DFT results

## ScSbSe₂Te, ultrathin sheet, 180°-twisted bilayer, Te-on-Se stacking
HSE03 results
remark: doubtful: the smearing may have much effect on the result
electron affinity: 3.90 eV

## Bi₂Se₂Te, ultrathin sheet, bilayer, parallel stacking, Se over Se
PBE+D3(BJ) results
electron affinity: 4.73 eV

## WSeTe, ultrathin sheet, parallel-stacked bilayer, Te on top of Se
DFT-LDA results
remark: doubtful
electron affinity: 4.74 eV

## indium monosulfide, ultrathin sheet, two monolayers stacked with a 180° twist, sulfur over hollow sites
PBEsol+D3(BJ) results
electron affinity: 4.74 eV

## WSTe, ultrathin sheet, parallel-stacked bilayer, S on top of W
r²SCAN+D3(BJ) results
remark: doubtful
electron affinity: 3.08 eV

## Sb₂SeTe₂, ultrathin sheet
PBE+D3(BJ) results
remark: doubtful
electron affinity: 4.55 eV

## Bi₂MnTe₄, ultrathin sheet
PBE+rVV10L+U results
electron affinity: 3.97 eV

## molybdenum ditelluride, ultrathin sheet
DFT-LDA results
electron affinity: 3.88 eV